Simulation summary

* trigonal tellurium(0001) surface in P3_121, No. 152, thickness t = 11.9 Å: WC electron affinity 5.01 eV; vs lab value: Te (P3121): electron affinity 4.44 eV (298 K)
* hexagonal WMoS4 in P-6m2, No. 187, neutral vacant Mo site, 24-atom simulation cell, with respect to the elemental phases: DFT-LDA (remark: doubtful: it includes the strain energy of another functional's geometry) formation energy 7.13 eV
* CaFCl, neutral vacant Ca site (next to 6 Cl) in a sheet, 36-atom simulation cell, with respect to the elemental phases: PBE+D3 (remark: doubtful: it includes the strain energy of another functional's geometry) formation energy 8.98 eV
* 6H-cadmium iodide in P-3m1, No. 164, isolated sheet, 3L: HSE06+D3(BJ) calculated band gap 3.18 eV; vs lab value: bulk CdI2 (phase not stated): band gap 3.5 eV